Simulation summary

We ran PET-OMat-S (machine-learned potential) on AlAu4Y5 (P4/mmm) and found that its Voigt–Reuss–Hill shear modulus is 27.40 GPa, its VRH-averaged elastic modulus E is 73.43 GPa, its single-crystal elastic constant C11 is 104.6 GPa, its single-crystal elastic constant C12 is 63.46 GPa, its single-crystal elastic constant C13 is 63.96 GPa and its single-crystal elastic constant C33 is 96.39 GPa.
When Ag3Cu7 (P4/mmm) is calculated with PET-MAD-S 1.6 (machine-learned potential), the bulk modulus K is 117 GPa.
When Se substituting for N (next to 3 Be and 1 P) in Be2PN3 (Cmc21) (1 in 18) is calculated with r2SCAN+D3(BJ)-ATM, the ΔE_sub is 7.0 eV.
When Fe substituting for Pt in Tl2PtCl6 (Fm-3m) (1 in 4) is calculated with DFT-r2SCAN, the a-axis lattice constant is 9.816 Å, the ⟨dNN⟩ (dopant site, 6-fold coordination) is 2.317 Å and the relative change in volume per atom is -0.871 %.